DFT results

InGaZnO₄ in the amorphous state, O atom (neighbours Ga at 1.83 Å (which has 4 O), Zn at 2.04 Å (4 O), Zn at 2.11 Å (4 O), In at 2.33 Å (6 O); 2.58 Å from the defect) at interstitial H (charge 0; as H on metal; nearest metals Zn at 1.7 Å, Zn at 2.7 Å, Zn at 2.8 Å, Ga at 2.9 Å and Zn at 3.0 Å)
functional: HSE06 on r2SCAN geometries
remark: a learned potential made the glass; this form is never the stable one in HSE06
local s spin magnetization inside the PAW sphere: 0.003 electrons
p contribution to the atom's net spin in its projector augmented-wave (PAW) sphere: 0.051 electrons